First-principles data

[LDA] orthorhombic SnAlMg₆ (space group Amm2): cell volume per atom = 21 A^3/atom
[r2SCAN] tetragonal HgNa₂SiTe₄ (space group I4̄2m): cell volume per atom = 36 A^3/atom
[HSE06] rhombohedral ZnNiPdLa (space group R3m): cell volume per atom = 19 A^3/atom
[r2SCAN] monoclinic AuRbKBr₃F (space group Pm): cell volume per atom = 30 A^3/atom
[r2SCAN] HgZnSe2 (space group Cm): cell volume per atom = 26 A^3/atom
[PET-OMAD-S (machine-learned potential)] hexagonal AlW (space group P6̄m2): cell volume per atom = 15 A^3/atom
[r2SCAN] orthorhombic Al₅NP₄ (space group Imm2): cell volume per atom = 18 A^3/atom
[r2SCAN] orthorhombic MoV₂NbB₄ (space group Amm2): cell volume per atom = 10 A^3/atom
[WC] tetragonal ordered Mg₀.₅Cd₀.₅Se (space group P4̄m2): cell volume per atom = 27 A^3/atom
[PBEsol] rhombohedral IrSrGe₂ (space group R3̄m): cell volume per atom = 21 A^3/atom
[r2SCAN] trigonal Si₃C (space group P3m1), at a pressure of 6 GPa: cell volume per atom = 14 A^3/atom
[BLYP] tetragonal Al₂Ni₄TiSc (space group P4/mmm): cell volume per atom = 14 A^3/atom